Calculated properties

crystal & case & theory & remark & result \\
\hline
amorphous Ga-Zn oxide (Ga:Zn = 5:1) & Ga atom (with a share of the trapped electrons; neighbours O at 1.92, 1.98 and 2.09 Å; nearest metal Zn at 2.47 Å; 3.84 Å from the defect) at interstitial H (charge -1; as a hydroxyl; nearest metals Ga at 2.5 Å, Zn at 2.6 Å, Ga at 2.7 Å, Zn at 2.8 Å and Ga at 3.0 Å) & r²SCAN ΔSCF & not checked against measurements; a learned potential made the glass; metals trap two of the electrons; without the cell's charged background, about 0.2 eV higher per unit of positive charge & Ga 2p XPS binding energy shift vs. the mean over Ga atoms in the defect-free film -0.56 eV \\
amorphous gallium-zinc oxide (2:1 Ga:Zn) & Ga atom (with a share of the trapped electrons; neighbours O at 1.87, 1.95 and 2.01 Å; nearest metal Zn at 2.49 Å; 1.68 Å from the defect) at an O vacancy (charge 0; the missing O was bonded to 2 Ga and 1 Zn; nearest metals Zn at 1.6 Å, Ga at 1.7 Å, Ga at 2.4 Å, Ga at 3.1 Å and Ga at 3.2 Å) & r²SCAN ΔSCF & not checked against measurements; a learned potential made the glass & Ga 2p XPS binding energy shift vs. the mean over Ga atoms in the defect-free film -0.58 eV \\
beta-Ga₂O₃ & defect pair of N incorporated on the O sublattice and Hf incorporated on the Ga sublattice (N_O–Hf_Ga), charge 0, on the O site with 4 Ga at 1.87 to 2.07 Å and the Ga site with 6 O at 1.94 to 2.07 Å, atom: Ga with 5 O at 1.93 to 2.26 Å and 1 N at 1.95 Å, 1.9 Å from the defect & HSE06 ΔSCF on r²SCAN geometries & such values missed their lab check, which had only other elements & Ga 2p core-level shift relative to the same site in the perfect crystal -0.33 eV; Ga 2p core-level binding energy shift relative to the average over Ga sites in the perfect crystal -0.37 eV \\
amorphous gallium-zinc oxide (1:1 Ga:Zn) & Ga atom (neighbours O at 1.87, 1.88 and 1.90 Å; H at 1.54 Å; nearest metal Zn at 3.08 Å; 1.54 Å from the defect) at an O vacancy holding two H (charge 0; as two H on metals; the missing O was bonded to 2 Ga and 1 Zn; nearest metals Ga at 1.8 Å, Ga at 2.1 Å, Zn at 2.1 Å, Ga at 3.5 Å and Zn at 3.7 Å) & r²SCAN ΔSCF & not checked against measurements; a learned potential made the glass & Ga 2p XPS binding energy shift vs. the mean over Ga atoms in the defect-free film 0.10 eV \\